{"formula": "Zr₂HfN₃", "sg": "P-3m1, No. 164", "case": "fluorine substituting for nitrogen (next to 6 Zr), 8.33% F", "xc": "LDA", "lattice constant a [Å]": 3.193, "lattice constant c [Å]": 7.862, "mean distance from the doped site to its 6 nearest neighbours [Å]": 2.391, "change in volume per atom [%]": 0.965}
{"formula": "CdCl2-type CoCl₂", "case": "nanosheet, 1 layer", "xc": "LDA (VWN)+U", "magnetic moment [μB/atom]": 1.00}
{"formula": "CsRb3K2Br6", "sg": "Cmmm", "xc": "GGA-PBE", "mean distance from K to its 8 nearest neighbours [Å]": 3.603}
{"formula": "NbTaZr₂N₄", "sg": "Pmm2, No. 25", "case": "lead substituting for niobium, 1 in 4", "xc": "r²SCAN", "substitution energy [eV]": 6.48}
{"formula": "AsP", "sg": "Cmc21", "xc": "PBE+D3(BJ)", "mean distance from As to its 3 nearest neighbours [Å]": 2.380}
{"formula": "Zn₄Mg₂S₃Te₃", "sg": "P3m1, No. 156", "xc": "GGA-PBEsol", "lattice constant a [Å]": 4.127, "lattice constant c [Å]": 20.13}
{"formula": "MoWSe₂Te₂", "sg": "P3m1, No. 156", "case": "titanium substituting for tungsten, 1 in 4", "xc": "HSEsol", "remark": "doubtful: the moment doesn't fit the electron count, so bands are partly filled on this k-mesh", "calculated widest gap near the Fermi level [eV]": 0.291, "calculated gap between filled and empty levels [eV]": 0.000, "net spin moment of the cell [μB]": 1.5, "largest spin moment on one atom [μB]": 0.330}
{"formula": "ordered Cd₀.₅Zn₀.₅Te", "sg": "P3m1, No. 156", "case": "neutral zinc antisite on the tellurium site (next to 1 Cd and 3 Zn), 36-atom cell", "xc": "r²SCANh", "calculated gap between filled and empty levels [eV]": 0.918, "net spin moment of the cell [μB]": 2, "largest spin moment on one atom [μB]": 0.203}
{"formula": "Ge₃C", "sg": "P-4m2, No. 115", "case": "(100)-oriented surface, 5.4 Å film", "xc": "PET-OMat-S (machine-learned potential)", "surface energy [J/m2]": 0.80}
{"formula": "Zn₆S₂Se₃Te", "sg": "P3m1, No. 156", "case": "neutral sulfur vacancy (site 1 of 2), 36-atom cell", "xc": "GGA-PBEsol", "calculated gap between filled and empty levels [eV]": 0.366}
{"formula": "Bi₂Te₂Se", "sg": "R-3m, No. 166", "xc": "HSE", "calculated smallest direct gap [eV]": 0.376, "expt.": "band gap = 0.3 eV (n-type)"}
{"formula": "WSeTe", "sg": "Pnma, No. 62", "case": "nanosheet, 1 layer", "xc": "HSE06@PBE", "electron affinity [eV]": 3.10}
{"formula": "CuI", "sg": "P4/nmm, No. 129", "case": "nanosheet, 2 layers", "xc": "PBE+D3(BJ)", "cleavage energy [J/m2]": 0.36}
{"formula": "PdSeS", "sg": "Pca2₁, No. 29", "xc": "WC", "remark": "doubtful: it includes the strain energy of another functional's geometry", "formation energy [eV/atom]": -0.24}
{"formula": "GaInSc₂O₆", "sg": "R3, No. 146", "xc": "GGA-PBE", "volume [Å³/atom]": 11.8}
{"formula": "HfSiC₂", "sg": "P6₃mc, No. 186", "case": "(11-20)-oriented surface, 8.3 Å film", "xc": "GGA-PBE", "electron affinity [eV]": 2.73}
{"formula": "Fe4Ni3PdB8", "sg": "Cm", "xc": "GGA-PBE", "mean distance from Ni to its 7 nearest neighbours [Å]": 2.211, "mean distance from Pd to its 7 nearest neighbours [Å]": 2.261}
{"formula": "Na2Be2O3", "sg": "P21/c", "case": "Hg substituting for Na, 1 in 8", "xc": "MACE-MPA-0 (machine-learned potential)", "substitution energy [eV]": 4.29}
{"formula": "Ni₂YGe₂", "sg": "I4/mmm, No. 139", "case": "neutral interstitial hydrogen atom, 25-atom cell, from the pure elements", "xc": "LDA", "remark": "doubtful: it includes the strain energy of another functional's geometry", "formation energy [eV]": -0.26}
{"formula": "ZrHf₂SSe₅", "sg": "Cm, No. 8", "xc": "LDA", "hole mass (harmonic mean over directions) [m_e]": 0.540}
{"formula": "GaAlNP", "sg": "R3m", "xc": "GGA-PBE", "bulk modulus [GPa]": 101}
{"formula": "Lu₂Se₃", "sg": "Immm, No. 71", "case": "(010)-oriented surface, 11.0 Å film", "xc": "PBE0@PBE", "electron affinity [eV]": 3.38}
{"formula": "PdPtGeSi", "sg": "Pmn2₁, No. 31", "case": "(100)-oriented surface, 7.2 Å film", "xc": "GGA-PBE", "density of states within about 0.2 eV of the Fermi level [states/eV per atom]": 0.393}
{"formula": "ordered Cd₀.₅Zn₀.₅Se", "sg": "R3m, No. 160", "case": "(11-20)-oriented surface, 12.6 Å film", "xc": "GGA-PBE", "ionization potential [eV]": 5.68}
{"formula": "Al2TaNbO8", "sg": "Cm", "xc": "GGA-PBE", "remark": "doubtful", "hole mass (harmonic mean over directions) [m_e]": 1.240}
{"formula": "wurtzite GaAs", "case": "(11-20)-oriented surface, 8.0 Å film", "xc": "GGA-PBEsol", "electron affinity [eV]": 3.85, "expt.": "GaAs (F-43m): electron affinity = 4.07 eV (300 K)"}
{"formula": "KH₂OBrCl₂", "sg": "Pc, No. 7", "xc": "GGA-PBEsol", "calculated band gap [eV]": 2.52}
{"formula": "MoSeTe", "sg": "P-6m2", "case": "Bi substituting for Te, 1 in 8", "xc": "rVV10", "remark": "doubtful: the moment doesn't fit the electron count, so bands are partly filled on this k-mesh", "calculated gap between filled and empty levels [eV]": 0.000}
{"formula": "NiFe₂", "sg": "Immm, No. 71", "case": "(010)-oriented surface, 5.1 Å film", "xc": "PET-OMat-S (machine-learned potential)", "surface energy [J/m2]": 2.40}
{"formula": "GeSi₂N₄", "sg": "P2₁/m, No. 11", "case": "selenium substituting for nitrogen (site 3 of 4), 1 in 16", "xc": "LDA", "remark": "doubtful: the moment doesn't fit the electron count, so bands are partly filled on this k-mesh", "calculated widest gap near the Fermi level [eV]": 1.477, "calculated gap between filled and empty levels [eV]": 0.000}
{"formula": "ordered Sn₀.₂₅Si₀.₂₅Ge₀.₅", "sg": "R3m, No. 160", "xc": "GGA-PBEsol", "formation energy [eV/atom]": 0.08}
{"formula": "chalcopyrite GaCuSe₂", "case": "(110)-oriented surface, 4.0 Å film", "xc": "GGA-PBEsol", "electron affinity [eV]": 3.73, "expt.": "GaCuSe2 (I-42d): electron affinity = 4 eV"}